First-principles data

With r²SCAN+rVV10, we obtain for a neutral Ge atom on Si's site in biaxially strained H-covered Si(001)-(2×1), ε = +1.5% (2.44 nm² cell) (remark: this method missed its lab check) a segregation energy from the ninth to the sixth atomic layer, negative if favourable of 0.00 eV. Calculations on a neutral Ga atom on Ge's site in Cl-covered Ge(001)-2×1 (1.28 nm² cell) with HSE06-D3(BJ)//r²SCAN+rVV10 (remark: r2SCAN+rVV10 missed its lab check) yield a segregation energy from the ninth to the sixth atomic layer, negative if favourable of 0.00 eV and a segregation energy from the ninth atomic layer to the top atomic layer, with that site's Cl gone to the gas as ½ Cl2 (negative if favourable) of 1.54 eV.